Computed values

Formula, Symmetry, Functional, Remark, ΔE_mix vs. Fm3̄m SrCl₂ and Fm3̄m CaCl₂ [meV/atom]
ordered Sr₀.₅Ca₀.₅Cl₂, P4/mmm, DFT (PBEsol), doubtful: the cell and its end members may not have kept one structure, 6.742